Simulation summary

According to r2SCAN+rVV10, Ba₃OTe₂ [No. 62] (at 300 K) has a lattice thermal conductivity (κ_l) along [100] of 0.93 W/m-K, a κ_L,b of 1.8 W/m-K and a c-axis lattice thermal conductivity of 0.84 W/m-K.